Relaxed structures from a DFT study of Ga on Al's site at the Al core of the 90° Shockley partial in AlSb (F-43m)

They can include metastable forms and reference structures, such as a clean host or a free molecule. Learned potentials proposed many of the starting structures, and made any amorphous part.

The defect in the dipole's cell (Al287GaSb288, charge -2), relaxed in r2SCAN:
576
Lattice="21.3824 -21.4636 0.0156 23.9224 21.4636 -0.0279 0 0 17.4789" pbc="T T T"
Sb 22.241 -18.338 0.019
Al 24.739 -17.434 0.022
Sb 17.062 -14.754 0.015
Sb 24.63 -14.756 0.016
Al 19.59 -13.855 0.019
Al 27.118 -13.815 0.011
Sb 11.958 -11.176 0.022
Sb 19.561 -11.172 0.016
Sb 27.086 -11.153 0.009
Al 22.089 -10.279 0.016
Sb 22.13 -7.599 0.019
Sb 29.615 -7.616 0.009
Al 32.129 -6.757 0.026
Al 9.372 -6.667 0.022
Al 17.096 -6.69 0.009
Al 24.656 -6.695 0.017
Sb 32.177 -4.093 0.023
Sb 9.28 -3.987 0.026
Sb 17.229 -4.013 0.006
Sb 24.791 -4.017 0.02
Al 4.173 -3.119 0.017
Al 19.798 -3.126 0.017
Al 27.325 -3.11 0.018
Sb 20.176 -0.466 0.017
Al 1.234 0.453 0.029
Al 22.712 0.454 0.021
Sb 23.03 3.123 0.013
Sb 38.57 3.069 0.005
Sb 15.633 3.262 -0.001
Al 25.571 4.03 0.017
Al 33.304 3.958 0.046
Al 41.089 4.023 -0.006
Al 18.125 4.081 0.011
Sb 18.201 6.734 0.01
Sb 25.69 6.709 0.01
Sb 33.323 6.662 0.011
Al 20.701 7.619 0.005
Al 28.229 7.594 0.016
Al 35.871 7.573 0
Sb 13.207 10.26 -0.005
Sb 20.724 10.286 0.005
Sb 28.266 10.279 0.006
Al 15.725 11.094 0.006
Al 23.227 11.19 -0.002
Al 30.799 11.175 0.013
Sb 15.707 13.74 0.022
Sb 23.186 13.865 -0.008
Sb 30.772 13.862 -0.002
Al 18.178 14.691 -0.018
Al 25.696 14.762 -0.008
Sb 25.582 17.438 -0.018
Al 20.539 18.321 -0.021
Al 34.697 -3.292 0.137
Sb 3.788 -0.451 0.097
Al 8.671 0.434 0.075
Al 15.091 0.675 0.327
Sb 35.175 -0.679 0.49
Al 12.723 0.666 1.395
Sb 13.32 -3.889 2.022
Sb 37.807 -0.645 2.029
Al 13.261 -6.595 2.121
Sb 11.936 3.174 2.06
Al 7.063 4.082 2.148
Al 9.472 7.64 2.126
Sb 18.475 -18.327 2.199
Al 20.986 -17.423 2.204
Sb 20.868 -14.748 2.201
Sb 28.363 -14.719 2.178
Al 15.747 -13.895 2.201
Al 23.381 -13.852 2.199
Sb 15.749 -11.188 2.193
Sb 23.346 -11.176 2.197
Sb 30.823 -11.173 2.175
Al 18.289 -10.28 2.203
Al 25.856 -10.265 2.199
Al 33.337 -10.338 2.193
Al 10.695 -10.237 2.213
Sb 33.323 -7.693 2.207
Sb 18.336 -7.589 2.21
Sb 25.892 -7.594 2.2
Sb 10.708 -7.521 2.202
Al 35.843 -6.913 2.237
Al 20.882 -6.7 2.206
Al 28.406 -6.698 2.196
Sb 5.493 -3.994 2.21
Sb 21.023 -4.019 2.214
Sb 28.519 -4.025 2.204
Al 38.234 -3.279 2.178
Al 31.043 -3.151 2.222
Al 15.967 -3.068 2.168
Al 23.574 -3.109 2.207
Al 8.019 -3.04 2.248
Sb 31.34 -0.479 2.217
Sb 23.951 -0.445 2.202
Al 19.038 0.442 2.228
Al 26.539 0.451 2.18
Al 42.796 0.468 2.163
Sb 4.604 3.118 2.189
Sb 19.295 3.116 2.196
Sb 26.846 3.124 2.189
Al 37.168 3.875 2.187
Al 21.805 4.027 2.199
Al 29.431 3.98 2.205
Al 14.381 4.152 2.154
Sb 37.132 6.605 2.179
Sb 21.925 6.703 2.191
Sb 29.509 6.677 2.191
Sb 14.449 6.794 2.188
Al 16.963 7.608 2.195
Al 24.441 7.613 2.193
Al 32.064 7.557 2.22
Sb 16.973 10.261 2.203
Sb 24.481 10.293 2.186
Sb 32.091 10.269 2.196
Al 19.466 11.168 2.188
Al 27.004 11.194 2.187
Sb 19.423 13.835 2.183
Sb 26.978 13.877 2.18
Al 21.915 14.746 2.177
Al 29.503 14.786 2.185
Sb 21.796 17.417 2.166
Al 24.284 18.33 2.165
Sb 23.938 21.003 2.173
Sb 35.815 -4.296 2.301
Sb 16.544 -0.448 2.262
Al 5.107 0.462 2.259
Sb 34.522 3.051 2.257
Sb 7.709 -0.366 2.421
Al 33.826 0.446 2.433
Sb 12.765 -0.403 3.932
Sb 14.504 -7.521 4.343
Al 12.163 -3 4.267
Sb 41.55 -0.453 4.317
Al 38.95 0.405 4.263
Sb 15.549 3.112 4.318
Al 41.075 4.011 4.349
Al 10.736 4.124 4.27
Sb 10.72 6.78 4.298
Al 20.542 18.342 4.346
Sb 22.252 -18.331 4.387
Al 24.752 -17.426 4.39
Sb 17.061 -14.767 4.38
Sb 24.633 -14.752 4.383
Al 19.588 -13.864 4.384
Al 27.132 -13.846 4.378
Sb 11.958 -11.193 4.389
Sb 19.565 -11.182 4.381
Sb 27.091 -11.176 4.379
Al 22.092 -10.284 4.382
Al 29.595 -10.283 4.365
Al 14.483 -10.234 4.368
Sb 22.139 -7.606 4.382
Sb 29.608 -7.624 4.38
Al 32.117 -6.765 4.389
Al 17.069 -6.659 4.39
Al 24.662 -6.691 4.384
Al 9.451 -6.544 4.392
Sb 32.147 -4.116 4.42
Sb 39.472 -4.085 4.393
Sb 17.167 -3.97 4.401
Sb 24.804 -4.018 4.385
Sb 9.482 -3.811 4.397
Al 4.144 -3.13 4.383
Al 19.759 -3.108 4.39
Al 27.334 -3.106 4.399
Sb 35.115 -0.682 4.392
Sb 3.78 -0.458 4.381
Sb 27.706 -0.447 4.398
Al 15.265 0.425 4.417
Al 1.252 0.462 4.363
Al 22.704 0.453 4.399
Sb 23.043 3.123 4.377
Sb 30.67 3.075 4.414
Sb 38.545 3.076 4.358
Sb 8.241 3.26 4.364
Al 18.053 4.005 4.371
Al 25.586 4.028 4.373
Sb 33.323 6.625 4.425
Sb 18.169 6.679 4.377
Sb 25.704 6.713 4.369
Al 20.674 7.585 4.373
Al 28.244 7.61 4.369
Al 35.868 7.552 4.372
Al 13.214 7.651 4.369
Sb 13.208 10.297 4.374
Sb 20.709 10.258 4.367
Sb 28.291 10.304 4.365
Al 15.729 11.118 4.396
Al 23.213 11.172 4.37
Al 30.828 11.22 4.372
Sb 15.708 13.762 4.422
Sb 23.174 13.848 4.362
Sb 30.838 13.928 4.363
Al 18.177 14.713 4.375
Al 25.682 14.75 4.361
Sb 25.561 17.424 4.352
Al 34.638 -3.259 4.452
Sb 20.145 -0.448 4.461
Al 30.288 0.392 4.522
Al 33.284 3.908 4.475
Al 8.825 0.67 4.705
Al 11.185 0.657 5.785
Sb 11.911 3.171 6.437
Sb 15.76 -11.167 6.548
Sb 30.834 -11.169 6.545
Al 13.255 -6.6 6.549
Sb 13.31 -3.89 6.542
Sb 37.94 -0.484 6.532
Al 42.808 0.461 6.498
Al 14.405 4.041 6.516
Sb 14.435 6.709 6.535
Al 9.483 7.636 6.498
Al 27 11.175 6.55
Sb 19.435 13.807 6.545
Sb 26.967 13.856 6.543
Al 21.918 14.749 6.546
Al 29.49 14.758 6.542
Sb 21.804 17.425 6.532
Al 24.294 18.339 6.54
Sb 23.984 21.018 6.535
Sb 18.458 -18.334 6.565
Al 20.976 -17.432 6.571
Sb 20.863 -14.753 6.571
Sb 28.364 -14.71 6.577
Al 15.776 -13.862 6.562
Al 23.378 -13.857 6.57
Sb 23.342 -11.179 6.568
Al 18.299 -10.277 6.562
Al 25.853 -10.267 6.56
Al 33.341 -10.303 6.57
Al 10.693 -10.243 6.571
Sb 33.335 -7.655 6.578
Sb 18.344 -7.595 6.558
Sb 25.89 -7.595 6.568
Sb 10.705 -7.527 6.572
Al 35.841 -6.815 6.614
Al 20.886 -6.706 6.563
Al 28.406 -6.695 6.565
Sb 5.468 -4.029 6.557
Sb 21.021 -4.032 6.559
Sb 28.527 -4.03 6.58
Al 38.228 -3.155 6.564
Al 7.981 -3.064 6.562
Al 23.566 -3.119 6.562
Al 15.923 -3.037 6.608
Al 31.021 -3.049 6.584
Sb 23.92 -0.455 6.569
Sb 31.705 -0.489 6.595
Al 18.823 0.448 6.63
Al 4.895 0.453 6.608
Al 26.449 0.467 6.552
Sb 34.697 3.003 6.646
Sb 4.601 3.13 6.564
Sb 19.268 3.105 6.56
Sb 26.82 3.135 6.564
Al 21.793 4.01 6.556
Al 29.391 4.024 6.568
Al 37.235 3.957 6.568
Al 7.069 4.093 6.575
Sb 21.919 6.691 6.556
Sb 29.49 6.711 6.563
Sb 37.174 6.661 6.555
Al 16.942 7.579 6.561
Al 24.439 7.597 6.553
Al 32.045 7.582 6.583
Sb 16.966 10.239 6.576
Sb 24.478 10.277 6.551
Sb 32.084 10.286 6.562
Al 19.466 11.143 6.553
Sb 35.809 -4.171 6.652
Sb 7.381 -0.443 6.662
Sb 16.21 -0.365 6.777
Al 35.311 0.353 6.792
Sb 11.155 -0.428 8.299
Al 11.795 -3.027 8.629
Al 30.206 0.399 8.574
Al 39.176 0.445 8.649
Al 10.75 4.109 8.635
Al 27.121 -13.813 8.749
Sb 27.09 -11.15 8.748
Al 14.489 -10.27 8.737
Al 29.602 -10.274 8.73
Sb 14.534 -7.573 8.712
Sb 29.62 -7.612 8.746
Al 17.089 -6.694 8.746
Sb 39.479 -4.125 8.715
Sb 17.221 -4.017 8.742
Al 19.789 -3.13 8.748
Al 27.295 -3.108 8.738
Sb 20.156 -0.469 8.746
Sb 41.68 -0.469 8.716
Sb 27.637 -0.447 8.736
Al 22.685 0.456 8.736
Sb 8.306 3.124 8.727
Sb 23.025 3.122 8.746
Sb 30.646 3.075 8.737
Sb 38.58 3.084 8.749
Sb 15.633 3.26 8.737
Al 25.567 4.03 8.745
Al 41.098 4.036 8.733
Al 18.127 4.077 8.747
Sb 18.203 6.732 8.746
Sb 25.687 6.71 8.745
Sb 10.713 6.762 8.68
Al 13.22 7.611 8.716
Al 20.703 7.615 8.742
Al 28.225 7.598 8.749
Al 35.855 7.557 8.732
Sb 13.212 10.262 8.721
Sb 20.726 10.282 8.742
Sb 28.263 10.282 8.743
Al 23.23 11.186 8.736
Al 30.798 11.173 8.749
Sb 23.189 13.861 8.73
Sb 30.771 13.861 8.736
Al 18.183 14.682 8.726
Al 25.699 14.76 8.731
Sb 25.587 17.436 8.723
Al 20.548 18.313 8.724
Sb 22.247 -18.336 8.759
Al 24.744 -17.432 8.761
Sb 24.634 -14.754 8.755
Sb 17.065 -14.746 8.752
Al 19.593 -13.852 8.756
Sb 11.951 -11.189 8.76
Sb 19.56 -11.171 8.754
Al 22.088 -10.279 8.752
Sb 22.124 -7.602 8.755
Al 9.371 -6.668 8.759
Al 24.648 -6.699 8.75
Al 32.131 -6.744 8.763
Sb 32.172 -4.083 8.761
Sb 9.278 -3.988 8.763
Sb 24.771 -4.024 8.755
Al 4.177 -3.119 8.757
Sb 3.803 -0.45 8.847
Al 8.666 0.435 8.807
Al 1.255 0.457 8.782
Al 33.265 3.89 8.777
Sb 33.315 6.614 8.755
Al 15.719 11.127 8.757
Sb 15.693 13.782 8.785
Al 34.69 -3.297 8.897
Al 15.089 0.673 9.068
Sb 35.167 -0.681 9.348
Al 12.727 0.661 10.159
Sb 37.817 -0.652 10.656
Sb 13.32 -3.888 10.766
Sb 11.938 3.175 10.801
Sb 18.485 -18.323 10.935
Al 20.996 -17.42 10.943
Sb 20.869 -14.746 10.938
Sb 28.365 -14.722 10.916
Al 15.742 -13.896 10.937
Al 23.382 -13.854 10.937
Sb 15.743 -11.19 10.931
Sb 23.342 -11.179 10.934
Sb 30.827 -11.174 10.91
Al 33.348 -10.354 10.923
Al 18.284 -10.283 10.94
Al 25.851 -10.272 10.936
Al 10.692 -10.238 10.947
Sb 33.336 -7.712 10.926
Sb 18.327 -7.593 10.948
Sb 25.879 -7.601 10.934
Sb 10.707 -7.522 10.94
Al 20.872 -6.705 10.941
Al 28.393 -6.711 10.927
Al 13.26 -6.596 10.861
Sb 28.485 -4.038 10.926
Al 38.248 -3.283 10.908
Al 30.999 -3.16 10.938
Al 15.967 -3.069 10.908
Al 23.547 -3.115 10.937
Sb 31.242 -0.481 10.858
Sb 23.86 -0.446 10.945
Al 26.407 0.472 10.906
Al 42.82 0.476 10.908
Sb 4.607 3.118 10.93
Sb 19.295 3.111 10.933
Sb 26.819 3.133 10.933
Al 37.163 3.879 10.921
Al 21.805 4.023 10.936
Al 29.404 3.999 10.928
Al 7.067 4.08 10.884
Al 14.384 4.152 10.893
Sb 37.122 6.605 10.914
Sb 21.925 6.7 10.93
Sb 29.496 6.691 10.933
Sb 14.45 6.794 10.926
Al 9.474 7.639 10.863
Al 16.965 7.605 10.93
Al 24.441 7.611 10.93
Al 32.058 7.551 10.948
Sb 16.975 10.259 10.936
Sb 24.482 10.291 10.925
Sb 32.089 10.265 10.931
Al 19.471 11.16 10.928
Al 27.004 11.194 10.926
Sb 19.431 13.826 10.923
Sb 26.98 13.877 10.92
Al 21.922 14.739 10.918
Al 29.505 14.787 10.924
Sb 21.808 17.411 10.907
Al 24.294 18.328 10.907
Sb 23.954 21.001 10.923
Al 35.834 -6.862 11.014
Sb 5.497 -3.993 10.95
Sb 21.002 -4.026 10.951
Al 8.024 -3.041 10.99
Sb 16.538 -0.449 11.007
Al 19.035 0.437 10.969
Al 5.117 0.463 11.007
Sb 34.512 3.015 11.019
Sb 35.794 -4.217 11.107
Sb 7.723 -0.364 11.165
Al 33.721 0.429 11.284
Sb 12.756 -0.395 12.697
Al 38.907 0.439 12.943
Al 12.165 -2.995 13.012
Sb 41.502 -0.461 13.015
Al 30.093 0.443 13.041
Al 10.749 4.128 13.014
Sb 10.719 6.782 13.038
Sb 22.253 -18.334 13.128
Al 24.752 -17.431 13.13
Sb 17.061 -14.761 13.116
Sb 24.626 -14.76 13.123
Al 19.59 -13.863 13.121
Al 27.125 -13.862 13.116
Sb 11.956 -11.188 13.127
Sb 19.561 -11.182 13.119
Sb 27.075 -11.197 13.116
Al 22.088 -10.288 13.119
Al 29.579 -10.322 13.102
Al 14.483 -10.233 13.107
Sb 29.57 -7.671 13.111
Sb 22.128 -7.611 13.12
Sb 14.504 -7.521 13.083
Al 32.092 -6.888 13.111
Al 17.068 -6.66 13.131
Al 24.648 -6.701 13.118
Al 9.453 -6.546 13.131
Sb 32.076 -4.257 13.099
Sb 39.476 -4.094 13.122
Sb 17.165 -3.972 13.143
Sb 24.772 -4.027 13.118
Sb 9.485 -3.814 13.138
Al 4.149 -3.132 13.124
Al 19.756 -3.111 13.135
Al 27.295 -3.124 13.11
Sb 3.784 -0.46 13.125
Sb 27.574 -0.451 13.106
Al 1.256 0.462 13.112
Sb 15.55 3.113 13.059
Sb 23.034 3.125 13.123
Sb 30.653 3.088 13.139
Sb 38.555 3.103 13.085
Sb 8.248 3.272 13.107
Al 18.056 3.999 13.11
Al 25.573 4.038 13.116
Al 41.095 4.021 13.082
Sb 18.171 6.672 13.112
Sb 25.699 6.72 13.114
Al 13.216 7.644 13.109
Al 20.675 7.58 13.114
Al 28.238 7.617 13.111
Al 35.865 7.559 13.108
Sb 13.208 10.289 13.114
Sb 20.712 10.254 13.109
Sb 28.289 10.309 13.108
Al 15.73 11.103 13.129
Al 23.215 11.169 13.111
Al 30.828 11.222 13.107
Sb 23.179 13.845 13.104
Sb 30.839 13.93 13.101
Al 18.182 14.701 13.112
Al 25.686 14.747 13.103
Sb 25.566 17.422 13.095
Al 20.543 18.334 13.079
Sb 20.13 -0.449 13.214
Al 15.261 0.428 13.166
Al 22.68 0.457 13.162
Al 33.282 3.923 13.209
Sb 33.315 6.636 13.161
Sb 15.715 13.747 13.157
Al 34.509 -3.319 13.28
Al 8.798 0.686 13.462
Sb 33.992 -0.694 13.755
Ga 11.113 0.661 14.489
Sb 31.386 -0.665 15.087
Sb 37.92 -0.504 15.184
Al 42.752 0.453 15.227
Sb 11.905 3.149 15.173
Al 9.48 7.628 15.241
Sb 18.454 -18.337 15.302
Al 20.973 -17.437 15.31
Sb 20.855 -14.759 15.31
Sb 28.361 -14.713 15.318
Al 23.371 -13.866 15.31
Al 15.791 -13.847 15.303
Sb 15.767 -11.155 15.288
Sb 23.33 -11.19 15.308
Sb 30.829 -11.179 15.287
Al 18.306 -10.272 15.304
Al 25.84 -10.288 15.3
Al 33.34 -10.326 15.315
Al 10.695 -10.239 15.312
Sb 33.329 -7.68 15.322
Sb 18.348 -7.591 15.299
Sb 25.862 -7.619 15.305
Sb 10.707 -7.525 15.313
Al 35.84 -6.857 15.345
Al 28.377 -6.75 15.301
Al 20.89 -6.704 15.306
Al 13.257 -6.597 15.29
Sb 28.443 -4.086 15.303
Sb 5.469 -4.031 15.299
Sb 21.025 -4.029 15.304
Sb 13.312 -3.889 15.284
Al 30.963 -3.295 15.281
Al 38.21 -3.184 15.285
Al 7.984 -3.071 15.303
Al 23.57 -3.118 15.31
Sb 23.926 -0.454 15.325
Al 4.897 0.454 15.348
Al 26.452 0.478 15.314
Sb 4.6 3.129 15.304
Sb 19.267 3.106 15.305
Sb 26.815 3.143 15.307
Al 14.396 4.031 15.257
Al 21.791 4.012 15.304
Al 29.383 4.026 15.302
Al 37.27 4.002 15.308
Al 7.068 4.091 15.321
Sb 14.43 6.702 15.278
Sb 21.918 6.692 15.301
Sb 29.49 6.712 15.302
Sb 37.187 6.694 15.29
Al 16.941 7.563 15.296
Al 24.437 7.599 15.299
Al 32.041 7.599 15.318
Sb 16.971 10.219 15.305
Sb 24.478 10.279 15.295
Sb 32.082 10.298 15.299
Al 19.465 11.14 15.292
Al 27 11.176 15.294
Sb 19.436 13.807 15.286
Sb 26.968 13.856 15.286
Al 21.918 14.749 15.283
Al 29.491 14.757 15.282
Sb 21.801 17.427 15.27
Al 24.291 18.34 15.276
Sb 23.944 21.016 15.261
Sb 35.802 -4.213 15.392
Al 15.925 -3.036 15.351
Sb 7.383 -0.45 15.412
Al 18.826 0.448 15.385
Sb 34.73 3.082 15.386
Sb 16.214 -0.364 15.523
Al 35.457 0.48 15.607
Sb 11.151 -0.42 17.012
Al 11.794 -3.017 17.365
Sb 41.619 -0.467 17.448
Sb 27.769 -0.449 17.429
Al 30.372 0.445 17.42
Al 39.076 0.401 17.402
Al 10.749 4.102 17.369
Sb 10.71 6.756 17.422
Al 14.496 -10.263 17.479
Al 29.599 -10.279 17.472
Sb 14.54 -7.568 17.452
Sb 39.467 -4.11 17.453
Sb 8.304 3.122 17.472
Sb 30.698 3.112 17.457
Al 13.215 7.609 17.461
